Simulation summary

crystal; space group; case; functional; lattice strain perpendicular to the (0001) planes [%]
gallium aluminum phosphide (GaAlP₂); P3m1, #156; (0001) plane strained biaxially by +1%; GGA-PBEsol; -0.444
graphite (C); P63/mmc; +1% biaxial strain in the (0001) plane; rev-vdW-DF2; 0.171
sodium indium selenide (NaInSe₂); R3̄m, #166; (0001) plane strained biaxially by +3.6%; GGA-PBEsol; -2.720
hexagonal close-packed Mg; -; (0001) plane strained biaxially by +0.5%; GGA-PBEsol; -0.225
hcp Hf; -; (0001) plane strained biaxially by +2%; GGA-PBEsol; -1.326
CaCN₂; R3̄m, #166; (0001) plane strained biaxially by +0.75%; GGA-PBEsol; -0.401
barium magnesium antimonide (BaMg₂Sb₂); P3̄m1, #164; (0001) plane strained biaxially by +1.6%; GGA-PBEsol; -1.084
aluminum nitride (AlN); -; (0001) plane strained biaxially by -1%; GGA-PBEsol; 0.587
wurtzite ZnS; -; (0001) plane strained biaxially by +1.5%; GGA-PBEsol; -0.916
layered LiCoO2; R-3m; +1.2% biaxial strain in the (0001) plane; GGA-PBEsol; -0.787
HfSiC₂; R3m, #160; (0001) plane strained biaxially by +0.5%; GGA-PBEsol; -0.265
zinc oxide (ZnO); -; (0001) plane strained biaxially by -0.8%; GGA-PBEsol; 0.810
1T-SnS₂; -; (0001) plane strained biaxially by -0.5%; PBE+D3(BJ); 0.461
α-GeTe; -; (0001) plane strained biaxially by -1%; r2SCAN meta-GGA; 1.245
AlB₂N₂P; P3m1, #156; (0001) plane strained biaxially by +1.5%; r2SCAN meta-GGA; -0.390
α-quartz SiO₂; -; (0001) plane strained biaxially by -1%; GGA-PBEsol; 0.203